{"formula": "Ca4LiC6N3", "sg": "R3m, No. 160", "xc": "r2SCAN", "magnetic moment per atom [μB/atom]": 0.00}
{"formula": "MgCa2C6", "sg": "Cmce, No. 64", "xc": "HSE06", "calculated bandgap [eV]": 2.80}
{"formula": "NaWF7", "sg": "R3", "xc": "r2SCAN", "average volume per atom [A^3/atom]": 14.8}
{"formula": "PdK2BrF3", "sg": "Pma2, No. 28", "xc": "r2SCAN+rVV10", "formation energy from the elements [eV atom⁻¹]": -2.10}
{"formula": "CH3OSCl", "sg": "P21/c, No. 14", "xc": "r2SCAN+D4", "mass per unit volume [g/cm^3]": 1.74, "E_hull (compound itself excluded from the hull) [meV per atom]": 262}
{"formula": "TlBO3", "sg": "R-3c", "xc": "r2SCAN", "formation energy from the elements [eV atom⁻¹]": -1.70}
{"formula": "Mn2Rb9Se4Br5", "sg": "I4/mmm, No. 139", "xc": "r2SCAN+rVV10", "mass per unit volume [g/cm^3]": 3.53, "E_hull (compound itself excluded from the hull) [meV per atom]": 50, "atomization energy per atom [eV atom⁻¹]": 3.21}
{"formula": "Au3NaS2", "sg": "R-3m, No. 166", "xc": "HSE06", "calculated smallest valence-to-conduction band separation at the same k-point [eV]": 3.44}
{"formula": "VScO4", "sg": "P3112, No. 151", "xc": "r2SCAN", "mass per unit volume [g/cm^3]": 3.04, "atomization energy per atom [eV atom⁻¹]": 6.36, "measured": "VScO4 (I41/amd): density = 3600 kg/m³"}
{"formula": "SnZr2N4", "sg": "Fd-3m, No. 227", "xc": "r2SCAN", "mass per unit volume [g/cm^3]": 6.25, "E_hull (compound itself excluded from the hull) [meV per atom]": 70, "atomization energy per atom [eV atom⁻¹]": 5.97, "density of states at the Fermi level [per eV per atom]": 0.01}
{"formula": "ReSnF6", "sg": "R-3, No. 148", "xc": "r2SCAN", "formation energy from the elements [eV atom⁻¹]": -2.30}
{"formula": "Ni2LiKO4", "sg": "P21/c, No. 14", "case": "double counting: following, kelvin: 600", "xc": "PBEsol+DMFT at 600 K, paramagnetic", "largest long-time local moment (z component, paramagnetic DMFT) [μ_B]": 1.0, "maximum DMFT instantaneous local moment √⟨m_z²⟩ [μ_B]": 1.38}
{"formula": "Ga2Ru3Mo", "sg": "P-3m1, No. 164", "xc": "r2SCAN", "DOS(EF)/(mean DOS on the emptier side)": 0.28, "average density of states on the emptier side [per eV per atom]": 0.71}
{"formula": "NbTaCu6S8", "sg": "F-43m, No. 216", "xc": "r2SCAN", "magnetic moment per atom [μB/atom]": 0.00}
{"formula": "RhLiRb2Br6", "sg": "Fm-3m, No. 225", "xc": "r2SCAN+rVV10", "average volume per atom [A^3/atom]": 28.0}
{"formula": "Co4Mn2NbTi", "sg": "R-3m, No. 166", "xc": "r2SCAN", "formation energy from the elements [eV atom⁻¹]": -0.30}
{"formula": "ordered Au3Se0.5S1.5", "sg": "Cm, No. 8", "xc": "r2SCAN+D4", "average volume per atom [A^3/atom]": 23.1}
{"formula": "Ge", "sg": "I4/mcm, No. 140", "xc": "PBE", "mass per unit volume [g/cm^3]": 6.19, "E_hull (compound itself excluded from the hull) [meV per atom]": 306, "atomization energy per atom [eV atom⁻¹]": 3.42, "density of states at the Fermi level [per eV per atom]": 0.43, "measured": "Ge (Fd-3m): density = 5.36 g/cm³ (298 K), cohesive energy = 377 kJ/mol, or 3.91 eV per atom"}
{"formula": "AlTiRh2", "sg": "I4/mmm, No. 139", "xc": "r2SCAN", "average volume per atom [A^3/atom]": 14.0}
{"formula": "Cs6InAs3", "sg": "P21/m", "xc": "PBE", "formation energy from the elements [eV atom⁻¹]": -0.39}
{"formula": "HgSi2O4Cl2", "sg": "P-1, No. 2", "xc": "r2SCAN+rVV10", "calculated bandgap [eV]": 3.34}
{"formula": "rock salt SrO", "sg": "Fm-3m, No. 225", "xc": "HSE06", "magnetic moment per atom [μB/atom]": 0.00}
{"formula": "Cu4Ta5Si4", "sg": "I4/m, No. 87", "xc": "PBE", "formation energy from the elements [eV atom⁻¹]": -0.45}
{"formula": "AgYbSb", "sg": "P63mc, No. 186", "xc": "r2SCAN", "shear modulus [GPa]": 29, "Young's modulus E [GPa]": 75}